non-crystalline HfO<sub>2</sub> layer over a non-crystalline In<sub>2</sub>O<sub>3</sub> underlayer, O atom (bonded to 1 H at 0.96 Å and 2 In at 2.17 to 2.27 Å; bonded to the added H; 2.7 Å into the amorphous In2O3 from the interface) at an In vacancy with added 3 H (charge +6; 3.0 Å into the amorphous In2O3 from the interface) in a stack by HSE06 ΔSCF (remark: atoms' shifts narrowly missed their lab check; one small model of the interface; includes a wider rearrangement of the stack; an unsure alignment) -> O 1s core-level shift relative to the same atom in the defect-free structure 2.60 eV
film of Hf<sub>0.5</sub>Zr<sub>0.5</sub>O<sub>2</sub> on SiO<sub>2</sub>-covered Si(001), O atom (bonded to 2 Si at 1.62 to 1.69 Å with an angle of 158°; 2.4 Å from the defect's centre; 2.2 Å into the amorphous SiO2 from the SiO2/Hf0.5Zr0.5O2 interface nearest the channel's lower face) at an O vacancy (charge 0; 0.1 Å into the amorphous Hf0.5Zr0.5O2 from the SiO2/Hf0.5Zr0.5O2 interface nearest the channel's lower face) in a stack by r2SCAN ΔSCF on HSE06 geometries (remark: atoms' shifts narrowly missed their lab check; one small model of the interface) -> O 1s core-level shift relative to the same atom in the defect-free structure -0.75 eV